P-doped Σ3 (111)[11̄0] symmetric tilt grain boundary in bcc W, 0.70 nm² per solute atom; PBEsol (remark: the same calculation in r2SCAN missed its lab check); segregation energy from a substitutional site in bulk W (negative if bound) (most stable site): -2.50 eV
F at the coherent interface of W(001) with TiN(001), area per solute 0.80 nm², supercell with 1:1 surface cells, rotation angle 0°, in-plane strains in TiN of 5.9% and 5.9%; r2SCAN (remark: not checked against measurements; an idealized interface, with no sites tried inside the TiN; a lower, rearranged form isn't counted); segregation energy from a substitutional site in bulk W (negative if bound) (most stable site): -2.11 eV